Computed values

ordered MgAl0.5Ga1.5GeN4 in Cm by HSE06 → calculated E_gap 1.83 eV
lithium iron tin oxide (LiFeSn2O6) in R3 by MS-B86bl → calculated E_gap 1.51 eV
Co-Zn-Ga compound Co4ZnGa3 in R-3m by SG4 → calculated E_gap 0.00 eV
magnesium sesquicarbide(010) surface in C2/m, 9.3 Å thick by HSE03 → calculated E_gap 2.29 eV
ordered Sn0.5Ge0.5Se in P21/c by r²SCAN+rVV10 → calculated E_gap 1.05 eV
Sc6CN2(100) surface in C2/m, 13.7 Å thick by PBEsol → calculated E_gap 0.00 eV
Al2GeTe(110) surface in I-42d, 19.0 Å thick by PBEsol → calculated E_gap 0.48 eV
strontium orthosilicate(010) surface in P21/m, 14.2 Å thick by PBEsol → calculated E_gap 3.77 eV